First-principles data

Within r²SCAN+rVV10, vacancy-ordered double perovskite Rb2HfCl6 (Fm-3m, #225) is found to have a highest vibration at Γ, without the longitudinal shift of 341 cm⁻¹, a strongest Raman line between 120 and 400 cm⁻¹ of 171 cm⁻¹, a scattering efficiency of the strongest Raman line between 120 and 400 cm⁻¹ of 229.1 10⁻⁹ per cm and steradian, a scattering efficiency of all the Raman lines between 120 and 400 cm⁻¹, longitudinal ones aside of 349.2 10⁻⁹ per cm and steradian and a share of the strongest Raman line between 120 and 400 cm⁻¹ in the area of all above 50 cm⁻¹, longitudinal ones aside of 62 %.
orthorhombic LiI·H2O (Pmma, #51) was studied in r²SCAN+rVV10, where its highest vibration at Γ, without the longitudinal shift equals 3527 cm⁻¹, its scattering efficiency of the strongest Raman line between 120 and 400 cm⁻¹ equals 26.7 10⁻⁹ per cm and steradian, its scattering efficiency of all the Raman lines between 120 and 400 cm⁻¹, longitudinal ones aside equals 55.7 10⁻⁹ per cm and steradian and its share of the strongest Raman line between 120 and 400 cm⁻¹ in the spectrum's area equals 4 %.
trigonal SrMg2Bi2 (P-3m1, #164) was studied in r²SCAN+rVV10, where its highest vibration at Γ, without the longitudinal shift equals 235 cm⁻¹, its scattering efficiency of the strongest Raman line above 50 cm⁻¹ equals 1607.9 10⁻⁹ per cm and steradian, its scattering efficiency of all the Raman lines above 50 cm⁻¹, longitudinal ones aside equals 4020.0 10⁻⁹ per cm and steradian and its share of the strongest Raman line in the spectrum's area equals 40 %.
trigonal YCuZn2O4 (P-3m1, #164) was studied in DFT-r2SCAN, where its highest vibration at Γ, without the longitudinal shift equals 669 cm⁻¹, its frequency of the strongest Raman line equals 58 cm⁻¹, its scattering efficiency of the strongest Raman line above 50 cm⁻¹ equals 180.0 10⁻⁹ per cm and steradian, its scattering efficiency of all the Raman lines above 50 cm⁻¹, longitudinal ones aside equals 370.2 10⁻⁹ per cm and steradian and its share of the strongest Raman line in the area of all above 50 cm⁻¹, longitudinal ones aside equals 49 %.
CuAlBr4 (P-42c) was studied in r²SCAN+rVV10, where its highest vibration at Γ, without the longitudinal shift equals 408 cm⁻¹, its strongest Raman line between 120 and 400 cm⁻¹ equals 209 cm⁻¹, its scattering efficiency of the strongest Raman line between 120 and 400 cm⁻¹ equals 224.4 10⁻⁹ per cm and steradian, its scattering efficiency of all the Raman lines between 120 and 400 cm⁻¹, longitudinal ones aside equals 468.7 10⁻⁹ per cm and steradian and its share of the strongest Raman line between 120 and 400 cm⁻¹ in the spectrum's area equals 36 %.
rhombohedral LiNbWO6 (R3, #146) was studied in DFT-r2SCAN, where its highest vibration at Γ, without the longitudinal shift equals 975 cm⁻¹, its strongest Raman line between 120 and 400 cm⁻¹ equals 125 cm⁻¹, its scattering efficiency of the strongest Raman line between 120 and 400 cm⁻¹ equals 1983.6 10⁻⁹ per cm and steradian, its scattering efficiency of all the Raman lines between 120 and 400 cm⁻¹, longitudinal ones aside equals 7335.0 10⁻⁹ per cm and steradian and its share of the strongest Raman line between 120 and 400 cm⁻¹ in the spectrum's area equals 19 %.
Within DFT-r2SCAN, tetragonal BaHI (P4/nmm, #129) is found to have a highest vibration at Γ, without the longitudinal shift of 811 cm⁻¹, a frequency of the strongest infrared line of 666 cm⁻¹, a share of the strongest infrared line in the strength of all of 69 %, a strength of the strongest infrared line of 2726 km/mol per formula unit and a strength per volume of all the infrared lines of 44.93 km/mol per Å³.
Within r²SCAN+D4, orthorhombic YScSe3 (Cmcm, #63) is found to have a highest vibration at Γ, without the longitudinal shift of 274 cm⁻¹, a frequency of the strongest Raman line of 185 cm⁻¹ and a share of the strongest Raman line in the spectrum's area of 58 %.
trigonal TlAlMo2O8 (P-3m1, #164) was studied in DFT-r2SCAN, where its highest vibration at Γ, without the longitudinal shift equals 1013 cm⁻¹, its strongest Raman line between 120 and 400 cm⁻¹ equals 373 cm⁻¹, its scattering efficiency of the strongest Raman line between 120 and 400 cm⁻¹ equals 218.1 10⁻⁹ per cm and steradian, its scattering efficiency of all the Raman lines between 120 and 400 cm⁻¹, longitudinal ones aside equals 415.5 10⁻⁹ per cm and steradian and its share of the strongest Raman line between 120 and 400 cm⁻¹ in the spectrum's area equals 31 %.
ε-HfH2 (I4/mmm) was studied in DFT-r2SCAN, where its highest vibration at Γ, without the longitudinal shift equals 1414 cm⁻¹, its lowest optical vibration equals 1022 cm⁻¹ and its frequency of H in step with its own copies equals 1191 cm⁻¹.
trigonal TlSO3Cl (P-3m1, #164) was studied in DFT-r2SCAN, where its highest vibration at Γ, without the longitudinal shift equals 1245 cm⁻¹.
Within r²SCAN+rVV10, orthorhombic SnBrF (Pnma, #62) is found to have a highest vibration at Γ, without the longitudinal shift of 425 cm⁻¹, a strongest Raman line between 120 and 400 cm⁻¹ of 148 cm⁻¹, a scattering efficiency of the strongest Raman line between 120 and 400 cm⁻¹ of 1077.7 10⁻⁹ per cm and steradian, a scattering efficiency of all the Raman lines between 120 and 400 cm⁻¹, longitudinal ones aside of 2117.2 10⁻⁹ per cm and steradian and a share of the strongest Raman line between 120 and 400 cm⁻¹ in the spectrum's area of 33 %.
tetragonal Ti3RhH (P42/mmc, #131) was studied in r²SCAN+rVV10, where its highest vibration at Γ, without the longitudinal shift equals 1541 cm⁻¹, its lowest optical vibration equals 132 cm⁻¹ and its frequency of H in step with its own copies equals 1341 cm⁻¹.
Within DFT-r2SCAN, CsNbO3 (C2/m) is found to have a highest vibration at Γ, without the longitudinal shift of 833 cm⁻¹, a strongest Raman line between 120 and 400 cm⁻¹ of 242 cm⁻¹, a scattering efficiency of the strongest Raman line between 120 and 400 cm⁻¹ of 138.8 10⁻⁹ per cm and steradian, a scattering efficiency of all the Raman lines between 120 and 400 cm⁻¹, longitudinal ones aside of 498.4 10⁻⁹ per cm and steradian and a share of the strongest Raman line between 120 and 400 cm⁻¹ in the spectrum's area of 12 %.
LiYbCl3 (Cmcm) was studied in r²SCAN+D4, where its highest vibration at Γ, without the longitudinal shift equals 366 cm⁻¹.
tetragonal NaAu4Al4 (I422, #97) was studied in DFT-r2SCAN, where its highest vibration at Γ, without the longitudinal shift equals 388 cm⁻¹, its lowest optical vibration equals 38 cm⁻¹ and its frequency of Na in step with its own copies equals 82 cm⁻¹.